{"compound": "FrAlHBr3", "space_group": "P212121", "method": "HSE06+D3", "computed smallest valence-to-conduction band separation at the same k-point [eV]": 6.40, "computed SOC-corrected band gap [eV]": 6.27, "density [g/cm^3]": 4.31, "energy relative to competing phases [meV per atom]": 10}
{"compound": "Pt2RhSe6", "space_group": "P-31m", "method": "r2SCAN", "computed Eg [eV]": 0.00}
{"compound": "Li5PrO4", "space_group": "C2/m", "method": "r2SCAN", "density [g/cm^3]": 3.74, "energy relative to competing phases [meV per atom]": 93}
{"compound": "Cu2WO4", "space_group": "I41/a", "method": "r2SCAN+U", "magnetization M [μB/atom]": 0.00}
{"compound": "LiCrB2O5", "space_group": "P-1", "method": "r2SCAN+U", "formation energy [eV atom⁻¹]": -2.50}
{"compound": "RbPt2HgTl", "space_group": "Pmmm", "method": "r2SCAN", "mean atomic volume [Å3/atom]": 25.6}
{"compound": "Nb2V3Si3B", "space_group": "Cmcm", "method": "r2SCAN", "mean atomic volume [Å3/atom]": 13.1}
{"compound": "Na2CuCoF6", "space_group": "P21/c", "method": "r2SCAN", "bipolar splitting [eV]": 0.00}
{"compound": "Y8As3I8", "space_group": "R-3m", "method": "PBE", "mean atomic volume [Å3/atom]": 36.1}
{"compound": "Mn4NbS8", "space_group": "Cm", "method": "r2SCAN", "computed smallest valence-to-conduction band separation at the same k-point [eV]": 0.17}
{"compound": "AgRuO3", "space_group": "Fd-3m", "method": "r2SCAN", "computed Eg [eV]": 0.00}
{"compound": "SnReF8", "space_group": "P4/mmm", "method": "HSE06", "formation energy [eV atom⁻¹]": -2.27}
{"compound": "cubic perovskite BaCoO3", "method": "r2SCAN+U", "magnetization M [μB/atom]": 0.62}
{"compound": "Ag2ZnSe2", "space_group": "P-4m2", "method": "r2SCAN+rVV10", "density [g/cm^3]": 6.71, "energy relative to competing phases [meV per atom]": 130, "cohesive energy Ec [eV atom⁻¹]": 2.96, "N(EF) [per eV per atom]": 0.01}
{"compound": "Cs2Ta4O11", "space_group": "P-3m1", "method": "r2SCAN", "formation energy [eV atom⁻¹]": -2.92}
{"compound": "LuY2Ni3Pb3", "space_group": "Amm2", "method": "r2SCAN", "mean atomic volume [Å3/atom]": 20.5}
{"compound": "Cs2CdRuTe4", "space_group": "I-42m", "method": "r2SCAN+rVV10", "mean atomic volume [Å3/atom]": 37.5}
{"compound": "HfPd2CdSb2", "space_group": "I-42d", "method": "r2SCAN", "magnetization M [μB/atom]": 0.00}
{"compound": "CuNiS6", "space_group": "P21212", "method": "r2SCAN+rVV10", "density [g/cm^3]": 3.85, "energy relative to competing phases [meV per atom]": 59, "cohesive energy Ec [eV atom⁻¹]": 3.63, "N(EF) [per eV per atom]": 0.52}
{"compound": "CsZnPO4", "space_group": "Pna21", "method": "DD-r2SCANH with spin-orbit coupling", "computed Eg [eV]": 8.29}
{"compound": "EuScO3", "space_group": "R-3", "method": "r2SCAN", "formation energy [eV atom⁻¹]": -3.42}
{"compound": "Cs2CuFeCl6", "space_group": "Imm2", "method": "r2SCAN", "mean atomic volume [Å3/atom]": 26.6}
{"compound": "NaBeP", "space_group": "P4/nmm", "method": "r2SCAN", "r2SCAN electronic dielectric constant": 6.66}
{"compound": "LiMgIrO4", "space_group": "Imma", "method": "r2SCAN", "maximum atomic magnetic moment μ_max [Bohr magnetons]": 0.82, "net magnetization [T]": 0.00, "energy of the lowest non-ferromagnetic order relative to the ferromagnetic state [meV per magnetic atom]": -22}